DFT results

cadmium-doped GaSb (F-43m) with a dopant concentration of 5.5×10²⁰ atoms/cm³ (3.12% of the gallium replaced) (ordered neutral dopants, r2SCAN+rVV10 lattice parameters of the pristine host, spin-orbit coupling neglected) was studied in LAK on r2SCAN geometries (remark: not checked against measurements), where its height of the L valley above the bottom of the conduction band in the pure host equals 0.126 eV, its change from undoped to doped in the band-edge-referenced energy of the L conduction valley equals -0.006 eV, its EΔ − E_CBM (undoped, valley at k = 0.81 kX) equals 0.455 eV and its doping-induced change in the Δ-valley energy (k = 0.81 ΓX) relative to the conduction band edge equals -0.002 eV.

Within r2SCAN on r2SCAN+rVV10 geometries, the reaction B-N + CH3OH → B-OCH3 + H-N of one molecule with one B-N bond in amorphous SiBCN with 8% H (modelled as Si28B24N54C8H10) (at one 1.44 Å bond picked as typical, with the attacked B bonded to 2 N and 1 C, and the leaving N to 2 B and 1 Si at angles of 117° and 121° to the bond) (remark: the same calculation in r2SCAN+rVV10 missed its lab check on reaction energies; the glass is a bond-switching model; this glass's gap and easiest reactions may be those of defects; the attacked bond doesn't fully break; counted from a lower form of the glass) is found to have an energy change on reaction, starting from the free gas and the gas-free glass (negative when favoured) of 0.51 eV.

Within HSE06 on r2SCAN geometries, a Ga atom (bonded to 4 O at 1.82 to 1.90 Å) in a-InGaZnO (In:Ga:Zn = 1:3:6) (defect-free quenched configuration #6) (remark: such values missed their lab check; a learned potential made the glass; the sign means little, as η is near 1) is found to have a quadrupole interaction constant C_Q of the ⁷¹Ga nucleus of -11.2 MHz.

Within r2SCAN, an O atom (bonded to 3 Ga; 3.17 Å from the defect) at interstitial H (charge -1; as H on metal; nearest metals Ga at 1.5 Å, Zn at 2.2 Å, Ga at 2.7 Å, Ga at 3.0 Å and Ga at 3.3 Å) in amorphous gallium-zinc oxide (5:1 Ga:Zn) (remark: not checked against measurements; a learned potential made the glass; usually not the lowest form at this charge; includes a lasting rearrangement of the glass; without the cell's charged background, about 0.2 eV higher per unit of positive charge; with the core hole its sign may differ) is found to have an initial-state contribution to the O 1s binding energy shift from the average over O atoms in the defect-free film of -0.24 eV and an O 1s BE shift (initial state only, same atom, defective minus pristine) of 0.01 eV.

Within r2SCAN, Fe migration by the interstitial mechanism in ZrB2 (P6/mmm) is found to have a m_Fe, lowest-energy state of 1.56 Bohr magnetons, a relaxation volume in the lowest-energy state of 22.3 Å³ and a shortest Fe-B distance in the lowest-energy state of 1.91 Å.

The reaction Si-O + HCl → Si-Cl + H-O of one molecule with one Si-O bond in borosilicate glass with four B to 15 Si (modelled as Si30B8O72) (at one 1.62 Å bond picked as typical, with the attacked Si bonded to 4 O, and the leaving O to 2 Si at an angle of 151° to the bond) was studied in r2SCAN+rVV10 (remark: this method missed its lab check on reaction energies; the glass is a bond-switching model), where its energy change on reaction, starting from the free gas and the gas-free glass (negative when favoured) equals 1.15 eV.

Within rev-vdW-DF2 on r2SCAN+rVV10 geometries, the reaction B-N + H2S → B-SH + H-N of one molecule with one B-N bond in sp²-bonded a-BN (averaged over 3 representative bonds) (remark: the same calculation in r2SCAN+rVV10 missed its lab check on reaction energies; the glass is a bond-switching model; at some sites the attacked bond doesn't fully break) is found to have an energy change on reaction, starting from the free gas and the gas-free glass (negative when favoured) of 0.68 eV.

Within ωB97M-V//ωB97X-D3(BJ), the gas-phase oxidative addition CuCp + SiH2Cl2 → CuH(SiHCl2)Cp (remark: this method missed its lab check on transition metals' reaction enthalpies; a species has a lower, rearranged form; a species is a high-lying triplet, not what would really form) is found to have a ΔH of reaction at 298 K of 159.7 kJ/mol, a molar Gibbs energy change on reaction at 100 °C and a pressure of 1 bar of 200.1 kJ/mol, a molar Gibbs energy change on reaction at 200 °C and a pressure of 1 bar of 212.6 kJ/mol, a molar Gibbs energy change on reaction at 300 °C and a pressure of 1 bar of 225.0 kJ/mol and a molar Gibbs energy change on reaction at 400 °C and a pressure of 1 bar of 237.4 kJ/mol.